Formula  Symmetry  Method  Formation enthalpy [eV atom⁻¹]
La₄CoInTe (lanthanum cobalt indium telluride)  Cmcm, #63  r²SCAN  -0.71
CaLaInGa  F-43m  r²SCAN  -0.57
Ce₂NiGa₁₂ intermetallic  P4/nbm, #125  r²SCAN  -0.45
TiVInC  P-6m2  r²SCAN  -0.61
Ba₂PtGe₃ (barium platinum germanide)  Fmmm, #69  r²SCAN  -0.81
dirubidium chromium tetrachloride (Rb₂CrCl₄)  Cmce, #64  r²SCAN+U+rVV10  -1.91
Ca2MgPtO6  P21/c  r²SCAN  -2.11
Sc₂MgPd₄Al intermetallic  R-3m, #166  r²SCAN  -0.90